First-principles data

Calculations on Ca3Mg2Zn (space group Cmcm) with DFT (r2SCAN) yield a zinc 3d occupation number per atom of 10 and a centroid of the occupied Zn 3d PDOS (EF = 0) of -7.19 eV.
With DFT (r2SCAN), we obtain for ScRuRhSi (space group #216) a scandium 3d occupation number per atom of 1.9, a centroid of the occupied Sc 3d PDOS (EF = 0) of -3.27 eV, a ruthenium 4d occupation number per atom of 7.5, a centroid of the occupied Ru 4d PDOS (EF = 0) of -2.86 eV, a rhodium 4d occupation number per atom of 8.3 and a centroid of the occupied Rh 4d PDOS (EF = 0) of -3.65 eV.
Calculations on Ca3Nd2UN6 (space group #12) with DFT (r2SCAN) yield a nitrogen 2p occupation number per atom of 4.2 and an occupied N 2p band center relative to the valence band maximum of -1.30 eV.
With r2SCAN+rVV10, we obtain for Ba3Te2Se (space group #164) a selenium 4p occupation number per atom of 5.5 and an occupied Se 4p band center relative to the valence band maximum of -1.28 eV.
Calculations on Ba2Ni2Zn (space group Immm) with DFT (r2SCAN) yield a barium 5p occupation number per atom of 6.0, a centroid of the occupied Ba 5p PDOS (EF = 0) of -14.03 eV, a nickel 3d occupation number per atom of 9.1, a centroid of the occupied Ni 3d PDOS (EF = 0) of -1.52 eV, a zinc 3d occupation number per atom of 10 and a centroid of the occupied Zn 3d PDOS (EF = 0) of -7.30 eV.
With r2SCAN+rVV10, we obtain for Rb2Hg3Cl8 (space group #12) a rubidium 4p occupation number per atom of 6.0, an occupied Rb 4p band center relative to the valence band maximum of -8.57 eV, a mercury 5d occupation number per atom of 9.9, an occupied Hg 5d band center relative to the valence band maximum of -5.09 eV, a chlorine 3p occupation number per atom of 5.6 and an occupied Cl 3p band center relative to the valence band maximum of -1.28 eV.
With DFT (r2SCAN), we obtain for SrCaLaBiO6 (space group #7) a bismuth 6p occupation number per atom of 1.1, an occupied Bi 6p band center relative to the valence band maximum of -3.35 eV, an oxygen 2p occupation number per atom of 5.1 and an occupied O 2p band center relative to the valence band maximum of -1.26 eV.
Calculations on ScNi2In2 (space group P4/nmm) with DFT (r2SCAN) yield an indium 5p occupation number per atom of 2.5 and a centroid of the occupied In 5p PDOS (EF = 0) of -3.11 eV.
With DFT (r2SCAN), we obtain for Mg2ZrIn (space group P4/mmm) a zirconium 4d occupation number per atom of 3.6, a centroid of the occupied Zr 4d PDOS (EF = 0) of -1.36 eV, an indium 5s occupation number per atom of 1.4, a centroid of the occupied In 5s PDOS (EF = 0) of -5.86 eV, an indium 5p occupation number per atom of 3.0 and a centroid of the occupied In 5p PDOS (EF = 0) of -2.32 eV.
Calculations on Ni2InGe (space group P21/m) with DFT (r2SCAN) yield a nickel 3d occupation number per atom of 8.9, a centroid of the occupied Ni 3d PDOS (EF = 0) of -2.08 eV, an indium 5s occupation number per atom of 1.2, a centroid of the occupied In 5s PDOS (EF = 0) of -5.50 eV, an indium 5p occupation number per atom of 2.1 and a centroid of the occupied In 5p PDOS (EF = 0) of -3.47 eV.
Calculations on BaNbRhAs2 (space group I-4m2) with DFT (r2SCAN) yield a barium 5p occupation number per atom of 6.0, a centroid of the occupied Ba 5p PDOS (EF = 0) of -14.44 eV, a niobium 4d occupation number per atom of 4.3, a centroid of the occupied Nb 4d PDOS (EF = 0) of -2.93 eV, a rhodium 4d occupation number per atom of 8.4 and a centroid of the occupied Rh 4d PDOS (EF = 0) of -2.76 eV.
Calculations on La2MoN3 (space group #71) with DFT (r2SCAN) yield a nitrogen 2p occupation number per atom of 3.9 and a centroid of the occupied N 2p PDOS (EF = 0) of -3.43 eV.